First-principles data

GaSnIrS2 [Cm, No. 8]
functional: r2SCAN
wavenumber ν̃ of the most intense IR line: 200 cm⁻¹
integrated IR intensity (strongest peak): 422 km/mol
total infrared absorption intensity: 1361 km/mol
maximum polar-mode LO frequency ωLO: 360 cm⁻¹

NaMg4V3O12 [I-42d, No. 122]
functional: r2SCAN
wavenumber ν̃ of the most intense IR line: 789 cm⁻¹
integrated IR intensity (strongest peak): 6006 km/mol
total infrared absorption intensity: 14489 km/mol
maximum polar-mode LO frequency ωLO: 937 cm⁻¹